| compound | system | functional | remark | peak total electron-impact ionization cross section [Å²] |
|---|---|---|---|---|
| gaseous InMe(acac) | name: (acetylacetonato)(methyl)indium | binary-encounter-Bethe (BEB) theory on Hartree-Fock orbitals with an ωB97M-V threshold | this method missed its lab check | 20.6 |